Simulation summary

In-Ga-Zn oxide (amorphous, 1:1:4 metal atomic ratio), O atom (bonded to 4 Zn; 3.13 Å from the defect) at an O vacancy (charge +2; the missing O was bonded to 1 In, 1 Ga and 2 Zn; nearest metals Ga at 2.0 Å, Zn at 2.1 Å, Zn at 2.6 Å, In at 2.7 Å and Zn at 3.2 Å) / r²SCAN (remark: not checked against measurements; a learned potential made the glass; includes a lasting rearrangement of the glass; without the cell's charged background, about 0.2 eV higher per unit of positive charge; with the core hole its sign may differ) / O 1s binding energy shift without final-state effects, relative to the O average in the defect-free film 0.15 eV / defect-induced initial-state shift in the O 1s binding energy of the same atom 0.39 eV
amorphous In2O3, O atom (bonded to 3 In; 2.97 Å from the defect) at an O vacancy (charge +2; the missing O was bonded to 4 In; nearest metals In at 2.3 Å, In at 2.5 Å, In at 2.5 Å, In at 2.6 Å and In at 3.1 Å) / r²SCAN (remark: not checked against measurements; a learned potential made the glass; without the cell's charged background, about 0.2 eV higher per unit of positive charge; with the core hole its sign may differ) / O 1s binding energy shift without final-state effects, relative to the O average in the defect-free film -0.32 eV / defect-induced initial-state shift in the O 1s binding energy of the same atom 0.38 eV
In-Ga-Zn oxide (amorphous, 2:1:3 metal atomic ratio), O atom (bonded to 1 In and 3 Zn; 2.74 Å from the defect) at an O vacancy holding two H (charge 0; as two H on metals; the missing O was bonded to 1 In and 2 Zn; nearest metals Zn at 2.2 Å, In at 2.2 Å, Zn at 2.4 Å, In at 2.9 Å and Zn at 3.2 Å) / r²SCAN (remark: not checked against measurements; a learned potential made the glass; with the core hole its sign may differ) / O 1s binding energy shift without final-state effects, relative to the O average in the defect-free film -0.14 eV / defect-induced initial-state shift in the O 1s binding energy of the same atom -0.05 eV
In-Ga-Zn oxide (amorphous, 3:1:2 metal atomic ratio), O atom (bonded to 2 In and 1 Ga; 3.76 Å from the defect) at interstitial H (charge -1; as a hydroxyl; nearest metals In at 2.6 Å, In at 2.7 Å, In at 3.0 Å, In at 3.0 Å and In at 3.1 Å) / r²SCAN (remark: not checked against measurements; a learned potential made the glass; the structure isn't a minimum in HSE06; it may ionize in a larger cell; metals trap two of the electrons, and in HSE06 such forms are almost never as stable as charge +1; includes a lasting rearrangement of the glass; without the cell's charged background, about 0.2 eV higher per unit of positive charge; with the core hole its sign may differ) / O 1s binding energy shift without final-state effects, relative to the O average in the defect-free film -0.12 eV / defect-induced initial-state shift in the O 1s binding energy of the same atom -0.27 eV